Crystal & Theory & Remark & Result \\
\hline
gas-phase reaction MoMe5 → MoMe4 + Me & a collision-limit estimate on r2SCAN-D4//PBE0-D3(BJ) & not checked against measurements & log10 of an upper bound on the high-pressure rate constant in s⁻¹ at 200 °C 5.0; log10 of an upper bound on the high-pressure rate constant in s⁻¹ at 300 °C 7.3; log10 of an upper bound on the high-pressure rate constant in s⁻¹ at 400 °C 8.9 \\
gas-phase reaction Bi(NMe2)3 → Bi(NMe2)2 + NMe2 & a collision-limit estimate on r2SCAN-D4//PBE0-D3(BJ) & not checked against measurements & log10 of an upper bound on the high-pressure rate constant in s⁻¹ at 200 °C 1.8; log10 of an upper bound on the high-pressure rate constant in s⁻¹ at 300 °C 5.0; log10 of an upper bound on the high-pressure rate constant in s⁻¹ at 400 °C 7.3 \\
gas-phase reaction YCp3(CO) → YCp3 + CO & a collision-limit estimate on ωB97M(2)//PBE0-D3(BJ) & not checked against measurements; at the collision or kT/h limit & log10 of an upper bound on the high-pressure rate constant in s⁻¹ at 300 °C 13.1; log10 of an upper bound on the high-pressure rate constant in s⁻¹ at 400 °C 13.1 \\
the gas-phase reaction ZnCl(OEt) → Zn(OEt) + Cl & a collision-limit estimate on CCSD(T)//PBE0-D3(BJ) & not checked against measurements & log10 of an upper bound on the high-pressure rate constant in s⁻¹ at 200 °C -31.7; log10 of an upper bound on the high-pressure rate constant in s⁻¹ at 300 °C -23.3; log10 of an upper bound on the high-pressure rate constant in s⁻¹ at 400 °C -17.3 \\
gas-phase reaction InH → In + H & a collision-limit estimate on CCSD(T)//PBE0-D3(BJ) & not checked against measurements; spin-orbit coupling is treated only roughly & log10 of an upper bound on the high-pressure rate constant in s⁻¹ at 200 °C -11.7; log10 of an upper bound on the high-pressure rate constant in s⁻¹ at 300 °C -7.1; log10 of an upper bound on the high-pressure rate constant in s⁻¹ at 400 °C -3.8 \\
gas-phase reaction In(SH)3 → In(SH)2 + SH & a collision-limit estimate on r2SCAN-D4//PBE0-D3(BJ) & not checked against measurements & log10 of an upper bound on the high-pressure rate constant in s⁻¹ at 200 °C -13.8; log10 of an upper bound on the high-pressure rate constant in s⁻¹ at 300 °C -8.2; log10 of an upper bound on the high-pressure rate constant in s⁻¹ at 400 °C -4.3 \\
gas-phase reaction CdBr2 → CdBr + Br & a collision-limit estimate on ωB97M-V//PBE0-D3(BJ) & not checked against measurements & log10 of an upper bound on the high-pressure rate constant in s⁻¹ at 200 °C -19.6; log10 of an upper bound on the high-pressure rate constant in s⁻¹ at 300 °C -13.2; log10 of an upper bound on the high-pressure rate constant in s⁻¹ at 400 °C -8.7 \\
gas-phase reaction SnMe3(GeH3) → SnMe3 + GeH3 & a collision-limit estimate on PBE0-D3(BJ) & not checked against measurements & log10 of an upper bound on the high-pressure rate constant in s⁻¹ at 200 °C -11.2; log10 of an upper bound on the high-pressure rate constant in s⁻¹ at 300 °C -6.1; log10 of an upper bound on the high-pressure rate constant in s⁻¹ at 400 °C -2.5 \\